Simulation summary

PbSiP2 (R3m), -0.8% biaxial strain in the (0001) plane | PBE+D3 | calculated VBM–CBM gap: 0.00 eV
HfZrS4 (P-3m1), -4.5% uniaxial strain along [1-100] | HSE06@PBE | calculated VBM–CBM gap: 1.34 eV
WVS2Se2 (P3m1) | PBE+D3(BJ) | magnetic moment: 0.13 Bohr magnetons per atom
ordered W0.5Mo0.5O3 (P4/nmm, tetragonal), -0.5% (001) biaxial strain | DFT-PBE | calculated VBM–CBM gap: 0.18 eV